Calculated properties

Q: What does PBEsol give for the band of the bend of SiH bonded to three Si (2 modes per cell) at the reacting site before the step N-H* + SiMe3(NMe2) → N-SiMe3* + HNMe2 on NH₂/H-terminated Si(100)-(2×1) (one of each per dimer, all NH₂ on the same side of the dimer row) (cell area 1.2 nm²)?
A: The harmonic wavenumber (intensity-weighted mean) is 582 cm-1.

Q: What does r2SCAN give for an In atom (bonded to 5 O; 3.11 Å from the defect) at an O vacancy (charge 0; the missing O was bonded to 2 Ga and 1 Zn; nearest metals Ga at 1.4 Å, Ga at 1.4 Å, Zn at 2.1 Å, In at 3.1 Å and Zn at 3.2 Å) in In-Ga-Zn oxide (amorphous, 1:1:2 metal atomic ratio) (remark: such values missed their lab check, which had only other elements; a learned potential made the glass)?
A: The quadrupole coupling C_Q of ¹¹⁵In is -307 MHz and the field-gradient asymmetry η is 0.53.

Q: What does transition-state theory on r2SCAN+rVV10 give for TiCl4 adsorbed on a full inhibitor layer of acetylacetone (enol) (bound by Hacac + NH2* → C5H7O2* + NH3; 3.4 per nm²), less one molecule per cell, on amorphous Si₃N₄ with 4.3×10¹⁴ cm⁻² NH₂ and 4.3×10¹⁴ cm⁻² NH (1.16 nm² supercell) (remark: not checked against measurements; one patch of a glass that a learned potential made; the slab has a lower form; with estimated vibrations)?
A: The Arrhenius activation energy of molecular desorption (250 °C) is 1.09 eV, the log10 of the prefactor of molecular desorption in s⁻¹ (250 °C) is 18.2, the log10 of the rate constant of molecular desorption in s⁻¹ (150 °C) is 5.2, the log10 of the rate constant of molecular desorption in s⁻¹ (250 °C) is 7.7 and the log10 of the rate constant of molecular desorption in s⁻¹ (350 °C) is 9.4.

Task: estimate the RPBE ΔSCF on r2SCAN+rVV10 geometries result for a C atom (bonded to H and 2 C; one of 5 alike) of intact adsorbed aniline on Ru(0001)-(2×2) with 0.25 ML of O in hcp sites (adsorbate coverage of 0.99 per nm²) (remark: its lab check passed, but had no case like this).
Answer: core-level C 1s binding energy (from the Fermi level, calibrated to one measured line) 284.31 eV

Task: estimate the r2SCAN+rVV10//rev-vdW-DF2 result for the elementary step WCl₅* + B* → WCl₄* + BCl* on W(110) (remark: this method puts whole depositions too far uphill).
Answer: reaction energy (each species adsorbed separately) -0.20 eV

Task: estimate the r2SCAN ΔSCF result for an O atom (neighbours Ga at 1.89 Å (which has 5 O), In at 2.07 Å (6 O), In at 2.28 Å (6 O), In at 2.52 Å (6 O)) in amorphous InGaZnO₄ (a-InGaZnO₄) (quenched, defect-free, sample ID 1) (remark: not checked against measurements; a learned potential made the glass).
Answer: core-level O 1s binding-energy shift (relative to its element's mean in the defect-free film) -0.43 eV

Task: estimate the RPBE//PBE0-D3(BJ) result for the gas-phase reaction Al(CH3CH(CH2)CH3)2Br → Al(CH3CH(CH2)CH3)(CH3CHCH2)Br + CH3 (remark: not checked against measurements).
Answer: reaction enthalpy at 298 K 272.2 kJ/mol

Task: estimate the harmonic transition-state theory on r2SCAN+rVV10//rev-vdW-DF2 result for the reaction MoO2* → MoO* + O* on Si-terminated tetragonal MoSi2(112) (remark: the same calculation in rev-vdW-DF2 missed its lab check on barriers; a much lower path may exist).
Answer: log10 of the forward rate constant in s⁻¹ (200 °C) -1.7, log10 of the forward rate constant in s⁻¹ (300 °C) 0.8, log10 of the forward rate constant in s⁻¹ (400 °C) 2.6 and log10 of the backward rate constant in s⁻¹ (300 °C, per site at unit coverages) 4.8

Task: estimate the r2SCAN+rVV10 result for the reaction [C11H19O2]* + HfCl4 → Cl* + [C11H19O2]HfCl3* at a full inhibitor layer of 2,2,6,6-tetramethyl-3,5-heptanedione (enol) (bound by Hthd + OH* → C11H19O2* + H2O; 1.7 per nm²) on amorphous HfO2 with 6.7 OH per nm² (1.19 nm² cell) (remark: an unconfirmed saddle; one patch of a glass that a learned potential made).
Answer: reacting Hf-O distance at the transition state (shorter of two) 2.36 Å, reacting Hf-O distance at the transition state (longer of two) 2.43 Å, reacting Cl-Hf distance at the transition state (shorter of two) 2.43 Å and reacting Cl-Hf distance at the transition state (longer of two) 3.63 Å

Task: estimate the HSE06 + Boltzmann transport with a constant mean free path result for Li₂Ni₁₂P₇ [P6̄] (at the r2SCAN equilibrium geometry) (remark: the same calculation in r2SCAN missed its lab check; a component's sign depends on the scattering that is assumed; so anisotropic that a polycrystal's value can lie far from the mean).
Answer: ordinary weak-field Hall coefficient at 295 K (negative if electron-like) (field along a) 3.37 ×10⁻¹⁰ m³/C, ordinary weak-field Hall coefficient at 295 K (negative if electron-like) (field along c) 0.342 ×10⁻¹⁰ m³/C and ordinary weak-field Hall coefficient at 295 K (negative if electron-like) (averaged over directions) 2.36 ×10⁻¹⁰ m³/C

Q: What does CCSD(T)//ωB97X-D3(BJ) give for gaseous LaBr (name: lanthanum monobromide) (remark: a ground state's spin is unsure; not a one-electron transition, so may not be a spectrum's first strong band)?
A: The vertical ionization energy is 5.75 eV.

Q: What does rev-vdW-DF2 give for the reaction CH3CH* → CH3C* + H* on Si-terminated TiSi(210) (axes b < c < a)?
A: The C-H distance in the transition state (breaking bond) is 1.65 Å, the magnitude of the transition state's imaginary frequency (rigid slab) is 1011 cm-1, the net Bader charge on the adsorbate in the transition state is -1.38 e and the zero-point correction to the forward barrier is -0.15 eV.

Task: estimate the ωB97M-V//ωB97X-D3(BJ) result for the gas-phase dissociative electron attachment e⁻ + GaCl2(NMe2) → GaCl2 + NMe2⁻ (remark: not checked against measurements).
Answer: thermochemical threshold energy at 0 K 2.66 eV

Task: estimate the r2SCAN+rVV10 + spin-orbit coupling result for the Sn adatom defect in free-standing monolayer MoTe₂ (2H phase) (remark: such values missed their lab check).
Answer: transition level above valence band (0/-1) 1.31 eV, transition level below conduction band (0/-1) -0.27 eV and transition level relative to the vacuum level (0/-1) -3.63 eV

Q: What does r2SCAN give for an O vacancy with added H and OH near the interface of HfO2/SiO2 on Si0.75Ge0.25(001) strained to Si (on the amorphous SiO₂ side, 0.1 Å from interface 1 between SiO₂ and the top (001) face of Si₀.₇₅Ge₀.₂₅) (remark: one site in one model; a lower structure may be missing; not checked against measurements)?
A: The binding energy (positive if bound) relative to a free H atom and a free OH radical (charge 0 before and after) is 6.20 eV, the binding energy (positive if bound) relative to a free H atom and a free OH radical (Fermi level at the VBM of Si0.75Ge0.25) is 6.20 eV, the binding energy (positive if bound) relative to a free H atom and a free OH radical (Fermi level at mid-gap of Si0.75Ge0.25) is 6.20 eV and the binding energy (positive if bound) relative to a free H atom and a free OH radical (Fermi level at the CBM of Si0.75Ge0.25) is 6.20 eV.

Task: estimate the PBEsol result for La replacing Hf in the TiN(111)/m-HfO₂(001)/TiN(111) MIM stack (at interface 1, 2.7 Å from the electrode's outer plane, bonded to 6 O, 6.3×10¹³ per cm²) (remark: one site in one model; not checked against measurements).
Answer: formation energy at the electrode's Fermi level (against double hcp La and hcp Hf) -0.41 eV